Pd3Si4Y2Zn (space group P-4m2), under biaxial strain of -2% in the (001) plane
functional: PET-OMAD-S (machine-learned potential)
volume per atom: 16.6 Å³/atom

Cd5MgS4Te2 (space group P3m1)
functional: MACE-MPA-0 (machine-learned potential)
E_form: -0.64 eV atom⁻¹

Cl4Na2Sn (space group Cmmm)
functional: hybrid DFT (HSE06)
computed minimum direct band gap: 4.051 eV
directionally averaged hole effective mass (harmonic mean): 1.822 m0

Cd3MgS2Se2 (space group Cmmm), +0.5% uniaxial strain along [010]
functional: DFT (LDA)
ΔE vs. the undeformed cell: 0.139 meV per atom
stress along the uniaxial loading direction (positive for tension): 0.592 GPa

SrV2MoO8 (space group C2/m)
functional: hybrid DFT (HSE06)
highest spin moment of any atom: 1.520 μ_B

NaSe2Yb (space group P63/mmc)
functional: PET-OMat-S (machine-learned potential)
E_form: -1.68 eV atom⁻¹

Cr4ZnGa (space group P4/nmm)
functional: PET-OMat-S (machine-learned potential)
remark: not the ground state
incompressibility: 78 GPa

Cu3MnSe2Te2 (space group Cmm2)
functional: SevenNet-l3i5 (machine-learned potential)
volume per atom: 23.4 Å³/atom

GeRh8 (space group I4/mmm), under biaxial strain of -3% in the (110) plane
functional: CHGNet 0.3.0 (machine-learned potential)
volume per atom: 14.2 Å³/atom

SiSTe (space group P2/m)
functional: DFT-PBEsol
remark: doubtful: it includes the strain energy of another functional's geometry
E_form: -0.24 eV atom⁻¹

Ge3Mg3Pd2Ru (space group P-62m)
functional: DFT-PBEsol
remark: without LO-TO splitting
highest optical phonon frequency at Γ: 277 cm-1

C10H8I2N2Pt (space group C2/c), at p = 1.5 GPa
functional: rVV10
remark: doubtful: the cell may not be fully relaxed
electron band mass: 2.68 m0

Ag3Pd2Sn (space group C2), at 7.5 GPa
functional: DFT (r2SCAN)
mean density of states in a window of roughly ±0.2 eV centred on EF: 0.308 states/eV per atom

KAgO2 (space group Cmcm)
functional: DFT (r2SCAN)
directionally averaged hole effective mass (harmonic mean): 2.667 m0

Gd2S2Te (space group P-3m1), on the lattice of Ac2S2Te
functional: hybrid DFT (HSE06)
computed VBM–CBM gap: 2.14 eV

Au2CoNi2 (space group I4mm)
functional: DFT (LDA)
remark: doubtful: it includes the strain energy of another functional's geometry
E_form: 0.17 eV atom⁻¹